Simulation summary

compound & case & functional & remark & result \\
\hline
interfacial Ca at coincident Cu(111)/Ru(0001) & one solute atom per 0.72 nm², with Ru strained -2.7% and -2.7% to fit a 13:12 surface-cell match at 16.1° rotation & r2SCAN meta-GGA & not checked against measurements; an idealized interface, with no sites tried inside the Ru & minimum segregation energy over all sites, relative to a substitutional site in bulk Cu (negative if bound) -0.54 eV \\
vanadium at the coincidence-lattice interface of copper (111) with the titanium-terminated (111) face of TiN & solute at the most open of the Cu sites, 0.66 nm² of interface per solute, matching 4:3 surface unit cells, rotated 30°, TiN at -2.4% and -2.4% strain & r2SCAN meta-GGA & not checked against measurements; an idealized interface, with no sites tried inside the TiN & E_seg relative to a substitutional site in bulk Cu (negative if bound) -0.43 eV \\
V at the Σ11 (113)[1-10] symmetric tilt grain boundary in fcc Cu & substituting for Cu 2.2 Å from the boundary plane, one solute atom per 0.85 nm² & r2SCAN meta-GGA & this method missed its lab check & E_seg relative to a substitutional site in bulk Cu (negative if bound) -0.02 eV \\